[DFT-r2SCAN] tetragonal Ti2TaNbN4 (I4/mmm), (100) surface, 6.5 Å slab: electronic density of states near the Fermi level (within about 0.2 eV) = 0.482 states/eV per atom
[DFT-r2SCAN] tetragonal ordered LaAs0.5P0.5 (P4/mmm): mean atomic volume = 28.8 Å3/atom
[DFT-r2SCAN] monoclinic Bi2InS4Cl (C2/m), (010) surface, 3.9 Å slab: electron affinity = 4.04 eV
[DFT-r2SCAN] cubic Cs2AgPbCl6 (Fm-3m): ΔHf = -1.57 eV atom⁻¹
[DFT-r2SCAN] trigonal HfZr2S6 (P-3m1), V_S^× (next to 3 Hf, 3 S and 1 Zr), 36-atom host supercell: average outward movement of the atoms coordinating the defect site = -0.178 Å, max. displacement of host atoms = 0.695 Å
[DFT-r2SCAN] hexagonal MgCu2 (P6_3/mmc), (10-10) surface, 8.5 Å slab: E_surf = 1.31 J/m²
[DFT-r2SCAN] ZrCu4Al8 (Immm), neutral Al vacancy (12-fold site), 26-atom cell: average outward movement of the atoms coordinating the defect site = -0.079 Å, max. displacement of host atoms = 0.404 Å
[DFT-PBEsol] tetragonal SrMnSi (P4/nmm): C13 = 18.99 GPa, C33 = 35.70 GPa, C44 = 19.79 GPa, max. atomic spin moment ms = 2.016 μ_B, Voigt-Reuss-Hill Poisson ratio ν_VRH = 0.208, longitudinal sound velocity vl (polycrystalline) = 4.080 km s⁻¹